WAgPtNi (space group #119) / r²SCAN+rVV10 / density of states within about 0.2 eV of the Fermi level 0.730 states/eV per atom / mean Fermi velocity 3.024 10⁵ m/s
Ti₅Mo₃ (space group #25) / r²SCAN+SOC / density of states within about 0.2 eV of the Fermi level 1.391 states/eV per atom
Pt₃Ni₂ (space group #12), on the lattice of Rh3Ni2 / DFT (LDA) / density of states within about 0.2 eV of the Fermi level 1.805 states/eV per atom / largest spin moment on one atom 0.000 μB
AuAg₂In (space group #119) / optB88-vdW / density of states within about 0.2 eV of the Fermi level 0.312 states/eV per atom / mean Fermi velocity 11.99 10⁵ m/s
Ti2MoGa (space group P4/mmm), on the lattice of Ti2MoAl / DFT-PBEsol / density of states within about 0.2 eV of the Fermi level 0.674 states/eV per atom / mean Fermi velocity 3.544 10⁵ m/s
CoPt₈ (space group #139), +1.5% biaxial strain in the (001) plane, other dimensions held / DFT-PBEsol / density of states within about 0.2 eV of the Fermi level 1.415 states/eV per atom / spin polarisation near the Fermi level -33.97 % / largest spin moment on one atom 2.160 μB / energy relative to the unstrained cell 11.82 meV/atom / mean in-plane stress, positive in tension 8.156 GPa
ScMo5 (space group C2/m) / DFT-PBEsol / density of states within about 0.2 eV of the Fermi level 0.677 states/eV per atom / shear modulus (Hill average) 96.26 GPa / Young's modulus (Hill average) 251.5 GPa / Poisson's ratio (Hill average) 0.306 / longitudinal speed of sound in a polycrystal 6.136 km/s / transverse speed of sound in a polycrystal 3.242 km/s
Hf₂SnSb₃ (space group #115) / hybrid DFT (HSE06) / density of states within about 0.2 eV of the Fermi level 0.248 states/eV per atom
Y₂N (space group #166) / HISS / density of states within about 0.2 eV of the Fermi level 0.674 states/eV per atom
BaSrAuGe (space group #160) / hybrid DFT (HSE06) / density of states within about 0.2 eV of the Fermi level 0.599 states/eV per atom / mean Fermi velocity 3.649 10⁵ m/s
HfNi2Si2 (space group I4/mmm), at 10 GPa / DFT (r2SCAN) / density of states within about 0.2 eV of the Fermi level 0.491 states/eV per atom
Ti₃Te₅Se (space group #146) / DFT (LDA) / density of states within about 0.2 eV of the Fermi level 0.474 states/eV per atom
Co₄Ni (space group #71), +2.4% biaxial strain in the (100) plane, other dimensions held / DFT-PBEsol / density of states within about 0.2 eV of the Fermi level 1.147 states/eV per atom / spin polarisation near the Fermi level -73.41 % / largest spin moment on one atom 1.736 μB / energy relative to the unstrained cell 19.80 meV/atom / mean in-plane stress, positive in tension 11.86 GPa
CaHgNi4 (space group F-43m) / DFT-PBEsol / density of states within about 0.2 eV of the Fermi level 1.238 states/eV per atom / spin polarisation near the Fermi level -6.10 % / shear modulus (Hill average) 63.54 GPa / Young's modulus (Hill average) 164.9 GPa / elastic constant C11 208.5 GPa / elastic constant C12 99.65 GPa
TiRuNiAl (space group #99) / DFT (LDA) / density of states within about 0.2 eV of the Fermi level 0.397 states/eV per atom / mean Fermi velocity 3.513 10⁵ m/s
In4GaP4Bi (space group Imm2) / DFT (LDA) / density of states within about 0.2 eV of the Fermi level 0.074 states/eV per atom
LaAg₂GeSi (space group #107), +2.4% biaxial strain in the (001) plane, other dimensions held / hybrid DFT (HSE06) / density of states within about 0.2 eV of the Fermi level 0.224 states/eV per atom / energy relative to the unstrained cell 14.25 meV/atom / mean in-plane stress, positive in tension 4.330 GPa
CoPtGe2Si2 (space group R-3m) / DFT (LDA) / density of states within about 0.2 eV of the Fermi level 0.245 states/eV per atom
HfZr3Ag2 (space group P4mm) / vdW-DF3-opt1 / density of states within about 0.2 eV of the Fermi level 0.636 states/eV per atom
Ti2PdCu (space group P4/mmm) / MGGAC / density of states within about 0.2 eV of the Fermi level 1.291 states/eV per atom / mean Fermi velocity 2.508 10⁵ m/s
ordered AlSb₀.₅As₀.₅ (space group #123), -1.2% uniaxial strain along [110] / r²SCAN+SOC / density of states within about 0.2 eV of the Fermi level 0.483 states/eV per atom / energy relative to the unstrained cell 1.239 meV/atom / uniaxial stress, positive in tension -1.503 GPa
V₂MoAu (space group #123), on the lattice of Ti2MoAu / HSEsol / density of states within about 0.2 eV of the Fermi level 0.856 states/eV per atom / mean Fermi velocity 3.228 10⁵ m/s
TiIr₇ (space group #225), +2% biaxial strain in the (001) plane, other dimensions held / DFT (r2SCAN) / density of states within about 0.2 eV of the Fermi level 0.623 states/eV per atom / energy relative to the unstrained cell 27.11 meV/atom / mean in-plane stress, positive in tension 14.45 GPa
Mo₂TaVC₂ (space group #8) / r²SCAN+SOC / density of states within about 0.2 eV of the Fermi level 0.599 states/eV per atom
V₂CuSi (space group #123) / HISS / density of states within about 0.2 eV of the Fermi level 0.268 states/eV per atom / shear modulus (Hill average) 67.75 GPa / Young's modulus (Hill average) 183.0 GPa / elastic constant C11 241.7 GPa / elastic constant C12 229.2 GPa / elastic constant C13 134.1 GPa
Ta₂Mo (space group #69) / optB86b-vdW / density of states within about 0.2 eV of the Fermi level 0.908 states/eV per atom / mean Fermi velocity 5.810 10⁵ m/s
CrMn₂Ga (space group #225) / r²SCAN+SOC (remark: doubtful: the run may have ended in a false, metastable or unconverged electronic or spin state) / density of states within about 0.2 eV of the Fermi level 0.860 states/eV per atom / largest spin moment on one atom 3.819 μB / largest orbital moment on one atom, in size 0.021 μB
AuIn₂Cu₂Sb (space group #166) / DFT (r2SCAN) / density of states within about 0.2 eV of the Fermi level 0.303 states/eV per atom / Drude plasma energy (mean over directions) 6.710 eV / Drude plasma energy (in the basal plane) 6.831 eV / Drude plasma energy (along c) 6.460 eV / resistivity times mean free path, ρλ (mean over directions) 12.03 10⁻¹⁶ Ω m² / resistivity times mean free path, ρλ (in the basal plane) 11.83 10⁻¹⁶ Ω m²
AuCu₄Ag (space group #216) / DFT (LDA) / density of states within about 0.2 eV of the Fermi level 0.327 states/eV per atom
TaW₂MoAs₄ (space group #38), on the lattice of TaW2MoP4 / DFT (r2SCAN) / density of states within about 0.2 eV of the Fermi level 0.353 states/eV per atom
BaPtInSn₂ (space group #44), -0.8% biaxial strain in the (001) plane / rev-vdW-DF2 / density of states within about 0.2 eV of the Fermi level 0.420 states/eV per atom / energy relative to the unstrained cell 0.835 meV/atom / mean in-plane stress, positive in tension -0.623 GPa
Mg₃RhGa₂ (space group #71), +1% uniaxial strain along [100] / optB86b-vdW / density of states within about 0.2 eV of the Fermi level 0.453 states/eV per atom